First-principles data

At the BEEF-vdW level, PbHf10Si [C2/m] (in the unit cell of Ti10PbSi) shows a DOS near EF (about ±0.4 eV) of 0.841 states/eV per atom.
At the optB88-vdW level, AlNiPtCo2Si [I212121] (biaxially strained by -1.5% in the (100) plane, cell otherwise fixed) shows a DOS near EF (about ±0.4 eV) of 0.884 states/eV per atom.
At the HSE level, Pd4PtNiMg6 [I4/mmm] (under uniaxial strain of +1.6% in the [001] direction, other dimensions fixed) shows a DOS near EF (about ±0.4 eV) of 0.239 states/eV per atom, an E_strained − E_unstrained of 1.734 meV/atom and a uniaxial normal stress (compression negative) of 2.251 GPa.
At the DFT-LDA level, ZnPd2V [Cmmm] shows a DOS near EF (about ±0.4 eV) of 0.690 states/eV per atom.
According to r²SCAN, Ta8SiGe3 [P422] has a DOS near EF (about ±0.4 eV) of 0.561 states/eV per atom.
According to DFT-LDA, Ca4GeP [P4/mmm] has a DOS near EF (about ±0.4 eV) of 0.391 states/eV per atom.
At the DFT-LDA level, CuMn3Ni4 [Fmm2] shows a DOS near EF (about ±0.4 eV) of 1.445 states/eV per atom, a DOS spin polarization near EF of 2.09 % and a maximum local spin moment of 2.962 μ_B.
At the TM level, Au3Pd [Fmmm] shows a DOS near EF (about ±0.4 eV) of 0.328 states/eV per atom.
At the r²SCAN level, In2La4CaSrN2 [I4/mmm] shows a DOS near EF (about ±0.4 eV) of 0.462 states/eV per atom and a Γ-point frequency of the computational cell's topmost phonon branch of 372.3 cm^-1.
At the r²SCAN level, PtRhIrTi [Pmmm] shows a DOS near EF (about ±0.4 eV) of 0.513 states/eV per atom and a Γ-point frequency of the computational cell's topmost phonon branch of 249.8 cm^-1.
At the r²SCAN level, Al2NbHf3 [C2/m] shows a DOS near EF (about ±0.4 eV) of 0.756 states/eV per atom.
At the optB88-vdW level, Zr3TiSe2Te6 [P2/m] (-1% biaxial strain in the (001) plane) shows a DOS near EF (about ±0.4 eV) of 0.355 states/eV per atom.